crystal, space group, theory, ΔH_f [eV per atom], lab value
NbPSe, "Immm, #71", r2SCAN, -0.83, -
LaNi2P2, P4/nmm, r2SCAN, -1.06, -
Rh₄Sc₃Li, "R3̄m, #166", r2SCAN, -0.87, -
K2Cd2Si2O7, P-31m, PBE0, -2.14, -
TaTiN, "P3m1, #156", PBEsol, -1.25, -
Heusler AlCrFe₂, -, r2SCAN, 0.00, -
monazite-type CaSeO4, P21/c, r2SCAN, -1.81, CaSeO4 (phase not stated): formation enthalpy -1120 kJ/mol
CaTeO₄, "Pbcn, #60", HSE06, -1.81, -
Li₂C₂, "Immm, #71", HSE06, -0.01, formation enthalpy -14.2 kcal/mol (orthorhombic)
Ti5Sn2C3, R-3m, r2SCAN, -0.85, -
kappa-phase CoMo₄Zr₉, -, r2SCAN, -0.10, -
Mg(OH)F, Pnma, r2SCAN, -2.62, -
NiSc₂Si, "Amm2, #38", r2SCAN+rVV10, -0.69, -
Al₂GeS, "I4̄2d, #122", r2SCANh, -0.52, -
Fe₁₃Ge₃, "Pm3̄m, #221", OFR2, -0.06, -
Ta₂Zn₃O₈, "C2/c, #15", r2SCAN, -2.43, -